First-principles data

When Cd2GeSnSr3 (C2/m) is calculated with DFT (PBEsol) (remark: doubtful: it relaxed to a cell whose proportions differ from the given one's by over 8%), the cell volume per atom is 31.1 Å^3/atom. We ran hybrid DFT (HSE06) on Ag2CuSe4Si (I-42m) (remark: doubtful: it includes the strain energy of another functional's geometry) and found that its ΔHf is -0.29 eV atom⁻¹. When Hf4N4Ta (I4/m) is calculated with HISS, the lowest Γ-point phonon frequency excluding acoustic modes (imaginary reported as negative) is 128.6 cm^-1. When WGe2 (P6222) is calculated with hybrid DFT (HSE06), the density of electronic states g(E) within roughly 0.2 eV on either side of the Fermi level is 0.110 states/eV per atom. We ran DFT (PBEsol) on Sr9Cd4Bi9 (Pbam) (+2% biaxial strain in the (010) plane) and found that its cell volume per atom is 34.5 Å^3/atom. When InTe (Fm-3m) is calculated with rev-vdW-DF2, the compression modulus is 43 GPa. Experimentally, it has a bulk modulus of 69.7 GPa (6-coordinate). When Au5Co4In (P4/mmm) is calculated with DFT (PBEsol), the ΔHf is 0.24 eV atom⁻¹. We ran HSE06+D3(BJ) on C17H13F3O5S (P-1) (at 0.5 GPa) (remark: doubtful: the cell isn't fully relaxed) and found that its lowest Γ-point phonon frequency excluding acoustic modes (imaginary reported as negative) is 32.46 cm^-1. We ran DFT (r2SCAN) on AgRh7 (Fm-3m) (+1.2% biaxial strain in the (001) plane) and found that its density of electronic states g(E) within roughly 0.2 eV on either side of the Fermi level is 1.480 states/eV per atom, its elastic strain energy is 4.256 meV per atom and its mean biaxial stress (tension positive) is 3.877 GPa. We ran DD-r²SCANH on AlHfMgO6Sc (R3) (on the lattice of MgAlGaHfO6) and found that its calculated Eg is 7.60 eV. We ran DFT (PBEsol) on MnZn (P4/mmm) (on the lattice of MnAl) and found that its C12 is 55.68 GPa, its C13 is 113.3 GPa, its C33 is 136.8 GPa, its C44 is 117.7 GPa, its maximum local spin moment is 2.868 μB and its ν_VRH is 0.306. In experiments on unstrained Mn0.50Zn0.50 (alloy, β1, CsCl type, Pm-3m), the ordered moment is 3.4 μB (for Mn, canted, total Mn moment, neutron diffraction). We ran BLYP on In2Ir (Fm-3m) (on the lattice of IrPb2) and found that its compression modulus is 30 GPa. When FeNa2S4Sn (Fmm2) is calculated with DFT (PBEsol), the net magnetic moment μ is 0.00 Bohr magnetons per atom. We ran rev-vdW-DF2 on Hf2S3Te (C2/m) (+1% uniaxial strain along [010]) and found that its density of electronic states g(E) within roughly 0.4 eV on either side of the Fermi level is 0.147 states/eV per atom, its elastic strain energy is 0.605 meV per atom and its uniaxial stress σ (positive in tension) is 0.958 GPa. When Pt2SSe5V (P3m1) is calculated with rev-vdW-DF2+SOC, the net magnetic moment μ is 0.15 Bohr magnetons per atom. When Mo6Ta (Fmmm) is calculated with PET-OMAD-S (machine-learned potential), the ΔHf is -0.03 eV atom⁻¹. We ran DFT (r2SCAN) on AgIn9Ni5 (P31m) (+2% biaxial strain in the (0001) plane) (remark: doubtful) and found that its elastic strain energy is 8.632 meV per atom. We ran DFT (r2SCAN) on Sr2Co2GeSi (P4mm) (on the lattice of Sr2Rh2GeSi) and found that its mean nearest-neighbour distance is 2.627 Å and its average Co-site bond length (4 nearest neighbors) is 2.332 Å. We ran MGGAC on Ru2Ni9As (P4/mmm) and found that its density of electronic states g(E) within roughly 0.4 eV on either side of the Fermi level is 1.463 states/eV per atom. We ran DFT (PBEsol) on FeMnMoZn (F-43m) (-4.5% biaxial strain in the (001) plane) and found that its cell volume per atom is 12.3 Å^3/atom. We ran rev-vdW-DF2 on F6InSbV (P3) (spins up-up-down) and found that its mean nearest-neighbour distance is 2.120 Å. We ran r²SCAN+SOC on HfZrAg8 (C2/m) (+3.6% uniaxial strain along [100]) and found that its density of electronic states g(E) within roughly 0.2 eV on either side of the Fermi level is 0.405 states/eV per atom. When CaNi2Sb2 (I4/mmm) is calculated with hybrid DFT (HSE06), the density of electronic states g(E) within roughly 0.2 eV on either side of the Fermi level is 0.319 states/eV per atom. When Pb3STe2 (Immm) (+3% biaxial strain in the (010) plane, other dimensions held) is calculated with GLLB-SC, the hole effective mass (harmonic mean over directions) is 0.174 mₑ.